- MgAlIn2 (No. 119), ε_biax = -1.5% in the (001) plane: DFT (LDA) (remark: doubtful) E_strain 3.031 meV atom⁻¹
- hexagonal CdSe, ε_biax = +1% in the (10-10) plane: DFT-PBEsol E_strain 1.115 meV atom⁻¹, ⟨σ_∥⟩ (tension positive) 0.698 GPa
- Be3ZnS2Se2 (No. 160), (0001) in-plane biaxial strain of -4.5%, no out-of-plane cell relaxation: DFT-r2SCAN E_strain 47.30 meV atom⁻¹, ⟨σ_∥⟩ (tension positive) -10.84 GPa
- CdHgZn2S4 (No. 8), +1.5% uniaxial strain parallel to [010]: DFT-PBEsol E_strain 0.975 meV atom⁻¹, uniaxial stress σ (positive in tension) 0.948 GPa
- zinc-blende MgSe (F-43m), -1.2% biaxial strain in the (111) plane: PET-OMAD-S (machine-learned potential) E_strain 1.610 meV atom⁻¹, ⟨σ_∥⟩ (tension positive) -0.836 GPa
- HfZrO4 (Pc), -0.5% biaxial strain in the (001) plane: PET-OMat-S+D3(BJ) (machine-learned potential) E_strain 0.699 meV atom⁻¹, ⟨σ_∥⟩ (tension positive) -2.026 GPa
- ScIn2AlN4 (No. 65), uniaxially strained by -3% along [001], zero transverse strain: PET-MAD-S 1.6 (machine-learned potential) E_strain 13.32 meV atom⁻¹, uniaxial stress σ (positive in tension) -13.19 GPa
- vulcanite CuTe, ε_biax = +1.5% in the (001) plane: r²SCAN+rVV10 E_strain 2.648 meV atom⁻¹, ⟨σ_∥⟩ (tension positive) 1.186 GPa
- Ga6P2AsSb3 (No. 156), +2.4% uniaxial strain parallel to [0001]: r²SCAN+SOC E_strain 5.370 meV atom⁻¹, uniaxial stress σ (positive in tension) 2.854 GPa
- beta-Si3N4 (No. 176), -0.75% uniaxial strain parallel to [11-20]: DFT-r2SCAN E_strain 0.624 meV atom⁻¹, uniaxial stress σ (positive in tension) -2.553 GPa
- AcSCl (No. 216), ε_biax = +1% in the (111) plane: r²SCAN+D4 E_strain 1.335 meV atom⁻¹, ⟨σ_∥⟩ (tension positive) 0.730 GPa
- Sr2CuInO3S (No. 129), ε_biax = +0.8% in the (001) plane: DFT-r2SCAN E_strain 1.195 meV atom⁻¹, ⟨σ_∥⟩ (tension positive) 1.462 GPa
- Rb3RhH6 (Fm-3m), -1.6% uniaxial strain along [110]: MACE-MPA-0 (machine-learned potential) E_strain 0.421 meV atom⁻¹, uniaxial stress σ (positive in tension) -0.531 GPa
- monoclinic Ga2S3, ε_biax = +1.2% in the (001) plane: DFT-PBEsol E_strain 1.244 meV atom⁻¹, ⟨σ_∥⟩ (tension positive) 0.743 GPa
- rock salt PbSe (No. 225), applied [001]–[110] shear of +3.6%: GFN1-xTB (tight binding) E_strain 1.939 meV atom⁻¹, shear component of the stress tensor 0.667 GPa
- In4AlSb5 (No. 119), applied [110]–[001] shear of +0.75%: PET-OMat-S+D3(BJ) (machine-learned potential) E_strain 0.176 meV atom⁻¹, shear component of the stress tensor 0.206 GPa
- cubic AlN (No. 216), (001) in-plane biaxial strain of +2%, no out-of-plane cell relaxation: SCAN E_strain 11.95 meV atom⁻¹, ⟨σ_∥⟩ (tension positive) 8.978 GPa
- Cs2WO2S2 (No. 15), (001) in-plane biaxial strain of -2.25%, no out-of-plane cell relaxation: DFT-PBEsol E_strain 3.802 meV atom⁻¹, ⟨σ_∥⟩ (tension positive) -1.028 GPa
- NaCaLaF6 (No. 143), ε_biax = -1% in the (0001) plane: DFT-PBEsol E_strain 1.037 meV atom⁻¹, ⟨σ_∥⟩ (tension positive) -1.278 GPa
- HfRuI6 (No. 162), ε_biax = -0.75% in the (0001) plane: PET-MAD-S 1.6+D3(BJ) (machine-learned potential) E_strain 0.404 meV atom⁻¹, ⟨σ_∥⟩ (tension positive) -0.258 GPa
- SnO (No. 31), ε_biax = -1% in the (001) plane: rVV10 E_strain 0.623 meV atom⁻¹, ⟨σ_∥⟩ (tension positive) -0.506 GPa
- TaMo6 (No. 166), ε_biax = +1% in the (0001) plane: EAM (force field) E_strain 4.151 meV atom⁻¹, ⟨σ_∥⟩ (tension positive) 4.165 GPa
- Ga5N2As2Sb (No. 160), ε_biax = -1% in the (0001) plane: DFT-PBEsol E_strain 1.886 meV atom⁻¹, ⟨σ_∥⟩ (tension positive) -1.637 GPa
- NaLiAu2Pb2Te4 (No. 3), -2% uniaxial strain parallel to [100]: DFT-PBEsol E_strain 0.972 meV atom⁻¹, uniaxial stress σ (positive in tension) -0.511 GPa